First-principles data

Within PBE0, a pair made of a Ca-on-Hf substitution and a La-on-Hf substitution in monoclinic HfO2 (remark: the host may rearrange around Ca_Hf–La_Hf(0); the host may rearrange around Ca_Hf(0)) is found to have an association energy (positive means attraction) for (Ca_Hf–La_Hf)[0] from Ca_Hf[0] + La_Hf[0] of 0.90 eV.
Within PBE0, a pair made of a Si-on-Hf substitution and a Ta-on-Hf substitution in ordered Hf0.5Zr0.5O2 [Pc] (ordered alloy) (remark: some electrons of Si_Hf–Ta_Hf(-4) may be the host's own; Si_Hf–Ta_Hf(-4) may not be converged; some electrons of Si_Hf(-2) may be the host's own) is found to have an association energy (positive means attraction) for (Si_Hf–Ta_Hf)[-4] from Si_Hf[-2] + Ta_Hf[-2] of -0.15 eV.
Within HSE06 hybrid DFT, a pair made of a Si-on-Al substitution and a Si-on-Al substitution in corundum (Al2O3) is found to have an association energy (positive means attraction) for (Si_Al–Si_Al)[+2] from Si_Al[+1] + Si_Al[+1] of -0.44 eV and an association energy (positive means attraction) for (Si_Al–Si_Al)[-2] from Si_Al[-1] + Si_Al[-1] of 2.05 eV.
A pair made of a C-on-Si substitution and a N-on-O substitution in α-quartz SiO2 [P3221] was studied in HSE06 hybrid DFT (remark: the host may rearrange around C_Si–N_O(+1)), where its association energy (positive means attraction) for (C_Si–N_O)[+1] from C_Si[0] + N_O[+1] equals 1.68 eV.